Calculated properties

## a-HfO2 slab with 6.7 surface OH per nm², (cyclopentadienyl)tris(dimethylamido)hafnium adsorbed on a full inhibitor layer of 1-hexyne (bound by BuCCH + OH* → C6H9* + H2O; 5.0 per nm²), 1.19 nm² cell
transition-state theory on optB88-vdW//r2SCAN+rVV10 results
remark: not checked against measurements; one patch of a glass that a learned potential made; with estimated vibrations
Arrhenius activation energy of molecular desorption (250 °C): 1.03 eV
log10 of the rate constant of molecular desorption in s⁻¹ (150 °C): 6.8
log10 of the rate constant of molecular desorption in s⁻¹ (250 °C): 9.2
log10 of the rate constant of molecular desorption in s⁻¹ (350 °C): 10.8

## amorphous SiO2 with 4.1 OH per nm², carrying the product of O-H* + Ru(acac)2(CO)2 → O-Ru(acac)(CO)2* + Hacac, H2 adsorbed, 1.45 nm² cell
transition-state theory on rev-vdW-DF2//r2SCAN+rVV10 results
remark: not checked against measurements; one patch of a glass that a learned potential made; the precursor's own reaction is doubtful; the slab has a lower form
Arrhenius activation energy of molecular desorption (250 °C): 0.56 eV
log10 of the rate constant of molecular desorption in s⁻¹ (150 °C): 8.8
log10 of the rate constant of molecular desorption in s⁻¹ (250 °C): 10.1
log10 of the rate constant of molecular desorption in s⁻¹ (350 °C): 11.0
log10 of the rate constant of molecular desorption in s⁻¹ (450 °C): 11.6

## TiN(111):F (one F in each N site of the next layer to grow), (cyclopentadienyl)tris(dimethylamido)hafnium adsorbed, 0.93 nm² cell
transition-state theory on r2SCAN+rVV10 results
remark: not checked against measurements
Arrhenius activation energy of molecular desorption (250 °C): 0.62 eV
log10 of the prefactor of molecular desorption in s⁻¹ (250 °C): 18.8
log10 of the rate constant of molecular desorption in s⁻¹ (150 °C): 11.4
log10 of the rate constant of molecular desorption in s⁻¹ (250 °C): 12.8

## pristine W(110), (cyclopentadienyl)tris(dimethylamido)zirconium adsorbed on a full inhibitor layer of (dimethylamino)trimethylsilane (bound by SiMe3(NMe2) → SiC5H14N* + ½ H2; 2.0 per nm²), less one molecule per cell,, 1.48 nm² cell
transition-state theory on rev-vdW-DF2//r2SCAN+rVV10 results
remark: not checked against measurements; with estimated vibrations
Arrhenius activation energy of molecular desorption (250 °C): 1.86 eV
log10 of the rate constant of molecular desorption in s⁻¹ (150 °C): 1.9
log10 of the rate constant of molecular desorption in s⁻¹ (250 °C): 6.2
log10 of the rate constant of molecular desorption in s⁻¹ (350 °C): 9.1

## pristine Ru(0001), tricarbonyl(trimethylenemethane)ruthenium adsorbed on a full inhibitor layer of imidazole (bound by imidazole → C3H3N2* + ½ H2; 4.4 per nm²), less one molecule per cell,, 1.57 nm² cell
transition-state theory on rev-vdW-DF2//r2SCAN+rVV10 results
remark: not checked against measurements; with estimated vibrations
Arrhenius activation energy of molecular desorption (250 °C): 0.53 eV
log10 of the rate constant of molecular desorption in s⁻¹ (150 °C): 11.2
log10 of the rate constant of molecular desorption in s⁻¹ (250 °C): 12.4